{"formula": "quartz (silica)", "sg": "P3₂21", "case": "O monovacancy paired with a Zr atom occupying a Si lattice site, charge +1, spin 1/2, about C1 symmetry, nucleus: O with 2 Si at 1.58 to 1.64 Å, 1.58 Å from the atom with the most spin", "xc": "HSE06", "remark": "this charge is never the stable one", "Fermi contact hyperfine coupling a_iso of ¹⁷O [MHz]": -36.9, "¹⁷O dipolar hyperfine coupling T (A∥ = a_iso + 2T) [MHz]": -11.9, "e²qQ/h for ¹⁷O [MHz]": -5.29, "η_EFG": 0.37, "atomic spin population (Voronoi partitioning) [electrons]": 0.073, "PAW-sphere s spin population of the atom [electrons]": 0.005}
{"formula": "baddeleyite-type hafnium oxide", "case": "O monovacancy paired with an O monovacancy, charge -3, spin 1/2, on the O site with 4 Hf at a mean 2.20 Å and the O site with 4 Hf at a mean 2.20 Å, about Ci symmetry, nucleus: O with 3 Hf at 2.03 to 2.15 Å, 3.58 Å from the atom with the most spin, mean of 2 alike", "xc": "DD-PBE0 on HSE06 geometries", "Fermi contact hyperfine coupling a_iso of ¹⁷O [MHz]": -3.47, "¹⁷O dipolar hyperfine coupling T (A∥ = a_iso + 2T) [MHz]": -0.71, "e²qQ/h for ¹⁷O [MHz]": -0.79, "atomic spin population (Voronoi partitioning) [electrons]": 0.014}